| Crystal | Space group | Theory | Remark | ΔH_mix from the Fm-3m end members Pd and Cu [meV/atom] |
|---|---|---|---|---|
| L10 CuPd | P4/mmm | DFT (PBE) | doubtful: the cell and its end members may not have kept one structure | -118.1 |